Calculated properties

Crystal; Functional; Remark; Energy barrier for the surface reaction from the adsorbed initial state [eV]
surface reaction CH3N(CH3)CH2CHN(CH)CH3_ads → CH3N(CH3)CH2CHN(C)CH3_ads + H_ads on CoAl(110), Al/Co termination; optB88-vdW//rev-vdW-DF2; the same calculation in rev-vdW-DF2 missed its lab check; 0.55